{"compound": "gaseous MeOH", "system": "name: methanol", "method": "ωB97M-V//ωB97X-D3(BJ)", "E(cation//cation) − E(cation//neutral) [eV]": -0.22}
{"compound": "substitutional Si on an In site near the amorphous HfO2/amorphous In2O3 interface", "system": "3.1 Å into the a-In2O3 from interface 1", "method": "DFT (r2SCAN)", "remark": "one site in one model; shallow levels aren't counted; includes a wider rearrangement of the stack", "most stable defect charge state with the Fermi energy at the amorphous In2O3 valence-band edge [e]": 3, "thermodynamically stable charge state for E_F at the a-In2O3 CBM [e]": 1}
{"compound": "tungsten carbide (WC)", "space_group": "P-6m2, #187", "system": "unsupported nanowire of diameter 0.83 nm with its axis along [10-10], made, periodic W13C13 cell of 26 atoms, current parallel to the wire, at 300 K", "method": "RPBE on rescaled r²SCAN geometries", "remark": "not checked against measurements; the k-mesh may miscount a channel", "ballistic conductance at -0.2 eV relative to the Fermi level [G₀]": 2.43, "ballistic conductance at -0.1 eV relative to the Fermi level [G₀]": 2.64, "ballistic conductance at +0.1 eV relative to the Fermi level [G₀]": 2.19, "ballistic conductance at +0.2 eV relative to the Fermi level [G₀]": 2.26}
{"compound": "gas-phase reaction AlH2(OH) → AlH + H2O", "method": "r²SCAN-D4//PBE0-D3(BJ)", "remark": "not checked against measurements", "enthalpy of activation, ΔH‡, at T = 298 K for one step [kJ mol⁻¹]": 294.0}
{"compound": "HF/TiC(100), clean surface", "system": "non-dissociative adsorption, θ = 0.82 nm⁻²", "method": "rev-vdW-DF2", "remark": "at best metastable, as a reacted form is lower in r2SCAN+rVV10", "min. d(F–Ti), adsorbate F to surface Ti [Å]": 2.39}
{"compound": "HfF4 on amorphous SiO2 bearing 2.1 nm⁻² –OSi(CH3)3 and 2.1 nm⁻² OH", "system": "non-dissociative adsorption, θ = 0.69 nm⁻²", "method": "rev-vdW-DF2//r²SCAN+rVV10", "remark": "not checked against measurements; distant slab atoms move, so it may depend on the cell's size; one small patch, and a learned potential made the glass; the surface is metastable, as it has a lower form", "adsorption energy (negative if bound) [eV]": -1.08}
{"compound": "gas-phase dissociative ionization e⁻ + n-Si4H10 → SiH3SiH2SiH2⁺ + SiH3 + 2 e⁻", "system": "parent molecule: tetrasilane", "method": "r²SCAN-D4//ωB97X-D3(BJ)", "remark": "not checked against measurements", "thermochemical onset at 0 K [eV]": 9.89}
{"compound": "amorphous multicomponent oxide with In, Ga and Zn cations in a mole ratio of 1:1:2", "system": "O atom (bonded to 1 In and 3 Zn; 2.71 Å from the defect) at an O vacancy holding one H (charge -1; as H on metal; the missing O was bonded to 1 In, 1 Ga and 2 Zn; nearest metals Zn at 2.0 Å, Ga at 2.0 Å, In at 2.1 Å, Zn at 2.3 Å and Zn at 3.4 Å)", "method": "HSE06 on r²SCAN geometries", "remark": "such values missed their lab check; a learned potential made the glass; it may ionize in a larger cell; metals trap two of the electrons, and in HSE06 such forms are almost never as stable as charge +1", "¹⁷O QCC (C_Q) [MHz]": 5.48}
{"compound": "reaction Si(CH3)(OC(CH3)(CHC(CH3)(O)))* → acac* + SiCH3* on Mo(110)", "system": "acac: acetylacetonate", "method": "optB88-vdW//rev-vdW-DF2", "remark": "the same calculation in rev-vdW-DF2 missed its lab check", "energy barrier for the surface reaction from the adsorbed initial state [eV]": 0.02}
{"compound": "dmbd adsorbed on Ru(0001)", "system": "dmbd: 2,3-dimethylbutadiene", "method": "rev-vdW-DF2", "remark": "this method missed its lab check", "adsorption energy E_ads (negative = bound) [eV]": -2.54, "formation energy with CH4(g) and H2(g) as reference states [eV]": 3.26}
{"compound": "low-density amorphous InGaZnO4 (4.75 g/cm³)", "system": "O atom (bonded to 1 In, 1 Ga and 1 Zn; 3.70 Å from the defect) at interstitial H (charge +1; as a hydroxyl; nearest metals Zn at 2.3 Å, Zn at 2.4 Å, In at 2.6 Å, Zn at 2.7 Å and Ga at 2.9 Å)", "method": "LAK on r²SCAN geometries", "remark": "such values missed their lab check; a learned potential made the glass", "¹⁷O QCC (C_Q) [MHz]": -2.04}
{"compound": "RhHfGe", "space_group": "P-62m, #189", "system": "r²SCAN geometry", "method": "hybrid DFT (HSE06)", "areal ballistic conductance for transport normal to the (0001) plane [×10¹⁵ S/m²]": 0.446, "areal ballistic conductance for transport normal to the (10-10) plane [×10¹⁵ S/m²]": 0.287, "areal ballistic conductance for transport normal to the (11-20) plane [×10¹⁵ S/m²]": 0.291, "areal ballistic conductance for transport normal to the (10-11) plane [×10¹⁵ S/m²]": 0.432}
{"compound": "TeCl⁺ formation from gas-phase TeHCl (e⁻ + TeHCl → TeCl⁺ + H + 2e⁻)", "method": "B2GP-PLYP-D3(BJ)//ωB97X-D3(BJ)", "remark": "not checked against measurements", "thermochemical onset at 0 K [eV]": 11.29}
{"compound": "gaseous GeF(NH2)", "system": "name: amidofluorogermanium", "method": "ωB97X-D3(BJ)", "zero point energy (ZPE) [eV]": 0.751, "minimum harmonic frequency ω_min [cm-1]": 252, "highest harmonic vibrational frequency [cm-1]": 3706}
{"compound": "MoCl2(ads) on hex. MoSi2(10-11) (Si-term.)", "method": "rev-vdW-DF2", "remark": "a bond is so stretched that an adsorbate may be little more than its pieces; some starts fell apart, so it may be short-lived", "net Bader charge of the adsorbate [e]": -0.76, "work function shift on adsorption at 1 adsorbate per 1.07 nm² [eV]": 0.21, "highest harmonic vibrational frequency of the adsorbate [cm-1]": 382}
{"compound": "gas-phase protolysis Ir(acac)(cod) + N2H4 → Ir(NH2NH)(cod) + Hacac", "system": "Hacac: acetylacetone (enol), acac: acetylacetonate, cod: 1,5-cyclooctadiene", "method": "PW6B95-D3(BJ)//ωB97X-D3(BJ)", "remark": "the same calculation in ωB97M-V missed its lab check on activation energies; the saddle lies below the separated products", "enthalpy of activation at 298 K (singlet pathway, from separated reactants) [kJ mol⁻¹]": 77.5}
{"compound": "Ti(HI)NI2* → TiNI2* + HI* on N/Ti-terminated TiN(100)", "method": "RPBE//rev-vdW-DF2", "remark": "a bond is so stretched that an adsorbate may be little more than its pieces", "energy barrier for the surface reaction from the adsorbed initial state [eV]": 0.20}
{"compound": "Mg(OH)⁻ + OH channel of dissociative attachment to Mg(OH)2 in the gas phase", "method": "CCSD(T)//ωB97X-D3(BJ)", "remark": "not checked against measurements", "thermochemical onset at 0 K [eV]": 3.58}
{"compound": "OH-terminated amorphous TiO2 (4.1 OH nm⁻²)", "system": "reaction C2H5O* → C2H4 + O* + H* at a full inhibitor layer of ethanol (bound by EtOH + OH* → C2H5O* + H2O; 4.1 per nm²), supercell area of 1.46 nm²", "method": "transition-state theory on optB88-vdW//r²SCAN+rVV10", "remark": "r2SCAN+rVV10 missed its lab check on layers' densities and losses; one patch of a glass that a learned potential made", "Arrhenius E_a,fwd at 250 °C [eV]": 1.52, "log10 k_fwd (k_fwd in s⁻¹) at 250 °C": -2.3, "lg(k_rev/s⁻¹), T = 250 °C": -1.8, "E_a,des of the gaseous product at 250 °C (Arrhenius) [eV]": 0.40, "lg(k_des/s⁻¹) for gaseous product desorption, T = 250 °C": 11.2}
{"compound": "B4 zinc(II) oxide", "system": "nitrogen substituting for oxygen (N_O), charge +1, spin 1, about C1 symmetry, nucleus: O with 4 Zn at 1.96 to 1.99 Å, 3.15 Å from the atom with the most spin", "method": "r²SCAN on HSE06 geometries", "remark": "this charge is never the stable one; in a test radical the isotropic part was over 25% off the all-electron value", "isotropic ¹⁷O hyperfine constant A_iso [MHz]": -3.57, "anisotropic part b of the ¹⁷O hyperfine interaction (A∥ = a_iso + 2b) [MHz]": -4.26}
{"compound": "gaseous TiCpH2", "system": "name: (cyclopentadienyl)dihydridotitanium", "method": "ωB97X-D3(BJ)", "Hirshfeld charge on Ti [e]": 0.37, "total Hirshfeld charge of the cyclopentadienyl group [e]": 0.03, "Hirshfeld partial charge of each terminal H ligand at the Ti center [e]": -0.20, "Hirshfeld spin population ρ_spin(Ti)": 0.96, "total Hirshfeld spin population of the C5H5 fragment": 0.06, "Hirshfeld spin density on each terminal H of the central Ti atom": -0.01}
{"compound": "polar orthorhombic Hf0.5Zr0.5O2 (space group 29) with cation-site Dy at 12.5% and compensating O vacancies on 3.12% of the O sublattice", "system": "no applied stress, one SQS realization with cell contents Hf14Zr14Dy4O62", "method": "DFT-PBEsol", "remark": "not checked against measurements; 4f levels left out", "computed E_g (counting any defect levels) [eV]": 3.7}
{"compound": "silicon (Si)", "space_group": "Fd-3m, #227", "system": "W on an interstitial site at the Frank sessile partial dislocation of interstitial type, Burgers vector 1/3⟨111⟩, line along ⟨110⟩, fault plane (111), core structure: 5/7 ring, with every atom fourfold, one defect per 15.4 Å of line", "method": "DFT (r2SCAN)", "remark": "this method missed its lab check", "defect–dislocation interaction energy at defect charge q = 0, with attraction counted as positive [eV]": 1.22}
{"compound": "Si adatom on Si-terminated fluorite CoSi2(311)", "system": "ideal bulk truncation, energetically most favorable termination", "method": "DFT (r2SCAN)", "remark": "not checked against measurements; this ideal face wouldn't be stable in equilibrium", "effective formation energy for the stoichiometric composition of the bulk at 300 °C, relative to that bulk [eV]": -0.47}